DFT results

Si₀.₅Ge₀.₅(100) slab with one Si-bound OH and one Ge-bound H per dimer, alternating between the two sides of the row, Si atom (in Cl5Si2; bonded to 3 Cl and Si) of the adsorbed product of the step O-H* + Si2Cl6 → O-Si(SiCl3)Cl2* + HCl (SiCl3 = trichlorosilyl), surface concentration Γ = 0.82 nm⁻² / r2SCAN+rVV10 (remark: one random arrangement of the alloy; the product may have lower forms) / d_min(Si–Cl) 2.03 Å / max. Si-Cl bond distance 2.05 Å / bond distance R(Si–Si) 2.32 Å / height relative to the topmost heavy atom of the surface before adsorption 2.7 Å
bare Rh(111), Si atom (in Cl2Si; bonded to 2 Cl, and to 3 Rh of the surface) of reacted SiHCl3 (split into Cl2Si (on Rh), H (on Rh) and Cl (on Rh)), coverage 1.01 per nm² / r2SCAN+rVV10 (remark: other products may be lower) / d_min(Si–Cl) 2.05 Å / max. Si-Cl bond distance 2.16 Å / shortest Si(adsorbate)–Rh(surface) bond length 2.26 Å / max. Si-Rh bond length (adsorbate-substrate) 2.78 Å / height relative to the topmost heavy atom of the surface before adsorption 1.9 Å
clean Al(111) surface, Si atom (in Cl3Si; bonded to 3 Cl, and to Al of the surface) of the adsorbed product of the step SiCl4 → SiCl3* + Cl*, surface concentration Γ = 0.91 nm⁻² / r2SCAN+rVV10 (remark: the product may have lower forms) / d_min(Si–Cl) 2.07 Å / max. Si-Cl bond distance 2.08 Å / adsorbate–surface Si–Al bond length 2.47 Å / height relative to the topmost heavy atom of the surface before adsorption 2.6 Å